{"compound": "tetragonal FeRhCu2", "space_group": "P4/mmm", "method": "DFT-PBEsol", "E_f [eV per atom]": 0.07}
{"compound": "orthorhombic gallium niobate", "space_group": "Pnc2", "method": "DFT-PBEsol", "frequency of the lowest Γ-point optical mode (negative values denote imaginary frequencies) [cm^-1]": 120.4, "one-third of the trace of the high-frequency dielectric tensor": 5.567, "orientationally averaged refractive index in the long-wavelength limit": 2.360}
{"compound": "monoclinic Zr3Pd2Ni2Bi2As2", "space_group": "Pm", "method": "DFT-PBEsol", "E_f [eV per atom]": -0.64}
{"compound": "rhombohedral SnGe11Si2", "space_group": "R3m", "system": "at 4 gigapascals", "method": "evGW0@r²SCAN", "remark": "doubtful", "computed minimum direct band gap [eV]": 0.767}
{"compound": "tetragonal MoNi4Cu", "space_group": "I422", "method": "EAM (force field)", "atomic volume [A^3/atom]": 13.6}
{"compound": "cubic ZrRuCoGa", "space_group": "F-43m", "method": "PET-OMat-S (machine-learned potential)", "remark": "without LO-TO splitting", "highest optical phonon frequency at Γ [cm^-1]": 216}
{"compound": "tetragonal Ni8Mg", "space_group": "I4/mmm", "system": "in the unit cell of Ni8Al", "method": "DFT-r2SCAN", "vt (polycrystal) [km/s]": 3.422, "ΘD (elastic) [K]": 516.0}
{"compound": "rhombohedral Mg2Zn2STe3", "space_group": "R3m", "method": "DFT-HSE06", "E_f [eV per atom]": -0.84}
{"compound": "NaSc2BiO6", "space_group": "R3", "method": "SevenNet-0 (machine-learned potential)", "Voigt–Reuss–Hill shear modulus [GPa]": 47.60, "E_VRH [GPa]": 124.8, "C11 [GPa]": 188.0, "C12 [GPa]": 94.41, "C13 [GPa]": 69.87, "C33 [GPa]": 157.8}
{"compound": "tetragonal AgIn5", "space_group": "I4/mcm", "method": "r²SCAN+D3(BJ)", "atomic volume [A^3/atom]": 24.3}
{"compound": "hexagonal niobium diselenide", "space_group": "P6_3/mmc", "system": "-3% biaxial strain parallel to (0001)", "method": "r²SCAN+D3(BJ)", "density of states within about 0.4 eV of the Fermi energy [states/eV per atom]": 0.565, "strain-induced change in total energy [meV/atom]": 23.14, "⟨σ∥⟩ (tension positive) [GPa]": -6.070}
{"compound": "La4Y3AlO12", "space_group": "P-1", "method": "DFT-HSE06", "computed minimum direct band gap [eV]": 6.027}